Simulation summary

formula	system	theory	isotropic ¹¹B hyperfine coupling constant [MHz]	b(¹¹B) (A∥ = a + 2b) [MHz]	¹¹B nuclear quadrupole coupling eQV_zz/h [MHz]	Voronoi spin population of the atom [electrons]
hexagonal BN	pair made of a C substitutional on N and a C substitutional on N, at the measured lattice, charge +1, spin 1/2, about C2v symmetry, nucleus: B with 3 N at 1.43 to 1.46 Å, 2.92 Å from the atom with the most spin, mean of 2 alike	DD-PBE0 on HSE06 geometries	-3.22	-0.66	3.80	0.009